RPBE//r2SCAN+rVV10 predicts that the reaction HfCpCl3 → Hf(C5H5)Cl2* + Cl* (HfCpCl3 = trichloro(cyclopentadienyl)hafnium) on clean Ru(0001) (slab cell with a surface area of 1.01 nm²) (remark: not checked against measurements) has a reaction energy (from the separated reactants to the adsorbed products) of -0.54 eV.